Computed values

HSE06 at r2SCAN's lattice predicts that the Si–N complex (SiGa–NO) in InGaZnO<sub>4</sub> in P2/m, #10 (row-ordered Ga/Zn, charge state +2, C1 symmetry) has a mean distance from Si to 2 O neighbours (for the defect's Si) of 1.653 Å and a bond length N-O (at the defect) of 1.544 Å.
rev-vdW-DF2 on r2SCAN+rVV10 geometries gives one Xe atom in low-density amorphous SiO<sub>2</sub> (bottleneck geometry for a single cell: centre to nearest atom of the empty glass 2.88 Å, ring composition 10 Si and 10 O, shortest guest–glass separation Xe···O 3.08 Å) (remark: not checked against measurements; the glass is a bond-switching model; the top is approximate, as no saddle converged) a barrier to permeation (highest point of the easiest path through the glass, relative to the free gas) of 0.31 eV and a barrier to diffusion (highest point of the easiest path through the glass, relative to the lowest site) of 0.67 eV.